Calculated properties

1. orthorhombic La4GeTe3 [No. 65], element: O: r²SCAN+rVV10 mean binding energy of O in the voids 4.03 eV, swelling on filling with O 9.4 %, O atoms taken up per formula unit 2